Calculated properties

When Pb on C's site in 3C-SiC (F-43m) (charge +3, 3 unpaired electrons) is calculated with r²SCAN, the Pb self-force constant (same in all directions) is 17.5 eV/Å².

We ran r²SCAN on antipolar Pbca HfO$_{2}$ co-doped with 6.25% Y and 6.25% Gd on the cation sublattice and charge-compensated by 3.12% vacancies on the O sublattice (fully relaxed Hf$_{28}$Y$_{2}$Gd$_{2}$O$_{62}$ supercell, one special quasi-random structure) (remark: not checked against measurements) and found that its energy relative to the polar orthorhombic Pca2_1 phase is -3.9 meV per formula unit.

When the reaction OH* + phenol → OPh* + H2O (surface group's replacement) on hydroxylated hexagonal La$_{2}$O$_{3}$(0001) at a coverage of 10.0 OH per nm² (in-plane supercell area 1.20 nm²) is calculated with r2SCAN+rVV10 (remark: the saddle covers only a later part of the step), the zero-point correction to the reaction barrier measured from an intermediate state is 0.02 eV and the ΔE$_{ZPE}$ of the TS with respect to the separated reactants is -0.07 eV.

When the reaction O-H* + Si2Cl6 → O-Si(SiCl3)Cl2* + HCl (first ligand exchange; SiCl3 = trichlorosilyl) on GaN(0001) with 0.75 ML OH and 0.25 ML H$_{2}$O on the uppermost Ga atoms (ML per top Ga) (in-plane supercell area 1.05 nm²) is calculated with r2SCAN+rVV10 (remark: not checked against measurements; a more strongly bound state lies off this path; other bonds change too; the polar slab has an unscreened field), the E$_{ads}$ of the unreacted molecule (negative = bound) is -0.65 eV.